DFT results

r²SCAN run on VIrAl2 (P4/mmm) finished: net spin moment = 0.0 μ_B/atom
r²SCAN run on CaBiOsO6 (P-31c) finished: net spin moment = 0.1 μ_B/atom
r²SCAN run on NaLi2CuF6 (R3) finished: net spin moment = 0.2 μ_B/atom
r²SCAN run on K2RuCl2F4 (C2/m) finished: net spin moment = 0.0 μ_B/atom